Calculated properties

[r²SCAN+rVV10] non-crystalline HfO2 carrying 6.7 OH per nm² of surface, surface Hf atom (bonded to 6 O, and to F of the adsorbate; 3.1 Å below the adsorbate-free surface's top heavy atom) beside reacted XeF2 (split into Xe (with no bond to the surface) and 2 × F (on Hf)), adsorbed at a surface density of 0.84 × 10¹⁴ per cm² (remark: one small patch, and a learned potential made the glass; other products may be lower): shortest bond length Hf-O = 2.10 Å, longest bond length Hf-O = 2.37 Å, bond length Hf-F (to the adsorbate) = 1.96 Å